Computed values

When the reaction AlMe2(OiPr) → AlMe(OiPr)* + Me* (dissociative adsorption) on bare monoclinic ZrO2(-111) (1.33 nm² cell) is calculated with transition-state theory on HSE06-D3(BJ)//r2SCAN+rVV10 (remark: r2SCAN+rVV10 missed its lab check on barriers), the log_10 k(100 °C) for barrier crossing by the adsorbed reactant (k in s⁻¹) is 4.6, the log_10 k(200 °C) for barrier crossing by the adsorbed reactant (k in s⁻¹) is 6.3, the log_10 k(300 °C) for barrier crossing by the adsorbed reactant (k in s⁻¹) is 7.4 and the log_10 k(400 °C) for barrier crossing by the adsorbed reactant (k in s⁻¹) is 8.2. When the gas-phase oxidative addition NbHCp2 + H2 → NbH3Cp2 is calculated with ωB97X-D3(BJ), the ΔS_rxn at 298 K and 1 bar is -144.1 J/(mol K) and the ZPE correction to ΔH_rxn is 21.7 kJ mol⁻¹. When the reaction IrF6* → IrF5* + F* on Ir(211) precovered with 3.7 Al per nm² (1.09 nm² cell) is calculated with harmonic transition-state theory on r2SCAN+rVV10//rev-vdW-DF2 (remark: the same calculation in rev-vdW-DF2 missed its lab check on clean surfaces' barriers; the surface itself rearranges; it may split as it lands; may be too fast, as any rise to the separated fragments isn't counted), the log₁₀ of the forward rate constant kf (s⁻¹) at 200 °C is 12.0, the log₁₀ of the forward rate constant kf (s⁻¹) at 300 °C is 12.1 and the log₁₀ of the forward rate constant kf (s⁻¹) at 400 °C is 12.1. When Li on Mg's site next to N on O's site in MgO (space group Fm-3m) (charge 0, spin 1, about C2v symmetry, nucleus: Mg with 5 O at 2.03 to 2.12 Å and 1 N at 2.19 Å, 2.19 Å from the atom with the most spin, mean of 4 alike) is calculated with r2SCAN on HSE06 geometries (remark: the isotropic part lacks core polarization), the ²⁵Mg Fermi contact term a_iso is 1.81 MHz and the anisotropic ²⁵Mg hyperfine coupling constant b (A∥ = a + 2b) is -0.47 MHz.